Calculated properties

compound; space group; system; method; remark; result
β-Ga2O3:La (C2/m) with [La] = 3.2×10²¹ cm⁻³ (8.33% of the Ga sites); -; periodic array of neutral dopants, site beside 6 O, at the undoped r2SCAN lattice, no spin-orbit coupling; LAK on r2SCAN geometries; not checked against measurements; dopant scattering potential for electrons (rms matrix element times cell volume, between states 0.87 Å⁻¹ apart and 1.74 eV from the band edge) 35 eV Å³
reaction IrO(MeCp)* → IrO* + (MeCp)* on Ir(111); -; -; RPBE//rev-vdW-DF2; "the path may rise further; only an estimate, as no saddle converged"; activation barrier from the adsorbed reactant 0.61 eV
the aqueous cleavage of the Ge-O bond of Ge(OH)2F-OSiH3 (a cluster model of SiGe's oxide) by F⁻; -; 3 further explicit waters, etchant at 1 mol/L, associative path; PBE0-D3(BJ)/SMD//B3LYP-D4; "this method missed its lab check; the change with temperature is unreliable"; log10 of the Eyring rate per bond in s⁻¹ (80 °C, 1 mol/L of etchant) 4.6
aqueous Si–N bond cleavage by H3PO4 at a SiF-NH corner site of the Si4(NH)6 cage model of silicon nitride (other corners H-terminated); -; 3 further explicit waters, etchant at 1 mol/L, associative path; r2SCAN-D4/SMD//B3LYP-D4; "this method missed its lab check; the change with temperature is unreliable; ωB97M-V's Si-N barriers are far below those from measured etch rates"; "log10 of the Eyring rate per bond in s⁻¹ (80 °C, 1 mol/L of etchant) 8.0; log10 of the Eyring rate per bond in s⁻¹ (160 °C, 1 mol/L of etchant) 7.1"
TiSi; Pnma; Si vacancy; r2SCAN meta-GGA; "not checked against measurements; uses lower magnetic states in which it wasn't relaxed"; "migration volume (along c) 7.8 Å³; Vineyard attempt frequency (along c) 18 THz; magnitude of the saddle's imaginary frequency (along c) 4.6 THz"
gaseous Mo(cod)(CO)3; -; name: tricarbonyl(1,5-cyclooctadiene)molybdenum; binary-encounter-Bethe (BEB) theory on Hartree-Fock orbitals with an ωB97M-V threshold; "not checked against measurements; Hartree-Fock's electronic state may differ from DFT's"; "peak total electron-impact ionization cross section 31.9 Å²; electron energy at the peak of the ionization cross section 80 eV"
amorphous In-Ga mixed oxide with a molar In-to-Ga ratio of 3:1; -; In atom (bonded to 6 O at 2.06 to 2.30 Å), defect-free, quenched sample 2; HSE06 on r2SCAN geometries; "such values missed their lab check, which had only other elements; a learned potential made the glass"; quadrupole coupling C_Q of ¹¹⁵In 213 MHz
H-decorated B_Si near the (001) Si–SiO2 interface; -; 3.7 Å into the Si from interface 1; r2SCAN meta-GGA; "one site in one model; not checked against measurements"; "binding energy (positive if bound) relative to interstitial H 7.1 Å into the Si (Fermi level at the VBM of Si) 0.97 eV; binding energy (positive if bound) relative to interstitial H 7.1 Å into the Si (Fermi level at mid-gap of Si) 0.97 eV; binding energy (positive if bound) relative to interstitial H 7.1 Å into the Si (Fermi level at the CBM of Si) 0.61 eV"